First-principles data

Calculations on the (101) surface of VW (P4/nmm) (8.2 Å film) with rev-vdW-DF2 (remark: doubtful: it includes the strain energy of another functional's geometry) yield a γ$_{surf}$ of 3.4 J m⁻². Calculations on RhPtGe(110) (F-43m) (4.1 Å film) with HSE06 (remark: doubtful: it includes the strain energy of another functional's geometry) yield a γ$_{surf}$ of 1.8 J m⁻². Calculations on NiAgIn$_{2}$(010) (Imm2) (10.8 Å film) with PBEsol (remark: doubtful: the cell's symmetry or starting geometry may have kept it from a lower structure) yield a γ$_{surf}$ of 1.1 J m⁻². With r2SCAN, we obtain for Ge$_{5}$S$_{2}$Se$_{2}$Te(11-20) (R3m) (5.9 Å film) a γ$_{surf}$ of 0.3 J m⁻². Calculations on Cs$_{2}$NiPo$_{2}$(010) (Immm) (4.2 Å film) with PBEsol yield a γ$_{surf}$ of 0.4 J m⁻². Calculations on the (10-10) surface of Fe3In (P63/mmc) (9.3 Å film) with WC (remark: doubtful: it includes the strain energy of another functional's geometry) yield a γ$_{surf}$ of 1.9 J m⁻². With PBEsol, we obtain for Ba$_{5}$Bi$_{2}$O$_{2}$(001) (C2/m) (15.5 Å film) a γ$_{surf}$ of 0.5 J m⁻². Calculations on the (001) surface of Ba2SrS3 (Immm) (13.2 Å film) with PBEsol yield a γ$_{surf}$ of 0.7 J m⁻². Calculations on MgTiIrPt(100) (I-4m2) (6.2 Å film) with PBEsol yield a γ$_{surf}$ of 2.1 J m⁻². Calculations on Rh$_{2}$PdSn(100) (I4/mmm) (8.1 Å film) with r2SCAN yield a γ$_{surf}$ of 1.7 J m⁻². Calculations on PdAu$_{2}$(10-11) (R-3m) (8.6 Å film) with PBEsol yield a γ$_{surf}$ of 1.5 J m⁻². With LDA, we obtain for V$_{7}$Mo$_{2}$(100) (C2/m) (9.0 Å film) (remark: doubtful: it includes the strain energy of another functional's geometry) a γ$_{surf}$ of 3.3 J m⁻².